According to DFT (r2SCAN), orthorhombic Ti2NbMoSi4 in Pmm2 has a near-Fermi-level density of states (DOS, window half-width ≈ 0.2 eV) of 0.507 states/eV per atom.
According to r2SCAN+rVV10, trigonal CaInVF6 in P312 ([0001] axis strained uniaxially by -2.25%) has a computed energy gap of 1.0 eV.
According to hybrid DFT (HSE06), orthorhombic Cu5As in Cmmm has a volume of 13 A^3/atom.
At the MACE-MPA-0 (machine-learned potential) level, tetragonal Sc4RhPd3 in P4/mmm (remark: without LO-TO splitting) shows a maximum zone-center phonon frequency (no LO-TO splitting) of 229 cm^-1.
According to DFT (r2SCAN), MgAu2SiSSe3 in Cm has a volume of 24 A^3/atom.
At the PET-MAD-S 1.6 (machine-learned potential) level, In2TiF6 in C2/m (+4.5% shear strain between [001] and [010]) shows a strain energy E_s of 0.210 meV atom⁻¹ and a shear stress σ_s of 0.062 GPa.
According to GW (G₀W₀@HSE06), tetragonal Sr2Ca2Bi2S in I4/mmm ([001] axis strained uniaxially by -1.5%) has a computed lowest direct bandgap of 1.376 eV.
At the DFT-PBEsol level, tetragonal CsRbGeCl4 in I4mm ([110] axis strained uniaxially by -1%) (remark: without LO-TO splitting) shows a maximum zone-center phonon frequency (no LO-TO splitting) of 201 cm^-1.
According to DFT-PBEsol, tetragonal TaAu3Zn2 in P4/mmm has a near-Fermi-level density of states (DOS, window half-width ≈ 0.2 eV) of 0.346 states/eV per atom, a Drude ħω_p (rms average over x, y and z) of 6.766 eV, an ab-plane unscreened plasma frequency of 7.470 eV, a Drude plasma energy ħω_p along the c axis of 5.072 eV, a ρ_0λ averaged over transport directions of 9.813 10⁻¹⁶ Ω m² and a bulk resistivity × MFP, basal plane of 8.081 10⁻¹⁶ Ω m².
According to DFT (r2SCAN), monoclinic RbVOCl4 in C2 has an E_form of -1.8 eV per atom.
At the DFT (r2SCAN) level, tetragonal ScTiSi in P4/nmm shows a volume of 18 A^3/atom.
According to DFT (LDA), orthorhombic Mg3ZnO4 in Pmm2 (at 12 GPa) has a computed energy gap of 2.2 eV.